Within r²SCAN+rVV10, the Ca2Sn3O8(0001) surface in R-3m is found to have a surface formation energy of 1.00 J m⁻².

The (201) surface of Hf3ZrO in Cm was studied in r²SCAN+rVV10, where its surface formation energy equals 2.29 J m⁻².

Within PBE0, Zn6VO4(PO4)3 in P1 is found to have a magnetization M of 0.00 Bohr magnetons per atom.

The (201) surface of AsTeSe4 in C2/m was studied in r²SCAN+D3, where its surface formation energy equals 0.27 J m⁻².

Ba3V2O8 in R-3m was studied in the study of doping limits (r²SCAN, against HSE06's band edges), where its CBM energy minus n-type Fermi-level pinning energy equals -0.10 eV.

BaY2MgO5 in Immm was studied in r²SCAN+rVV10, where its enthalpy of formation equals -3.50 eV per atom.

antiperovskite Co3ZnN was studied in r2SCAN meta-GGA, where its max. atomic moment equals 1.19 Bohr magnetons, its μ_0M_s equals 0.81 T, its magnitude of the spin polarization at the Fermi level equals 35 % and its min(E_non-FM) − EFM equals 43 meV per magnetic atom.

TbBr in R-3m was studied in r²SCAN+rVV10 (remark: 4f moments left out), where its magnetization M equals 0.00 Bohr magnetons per atom.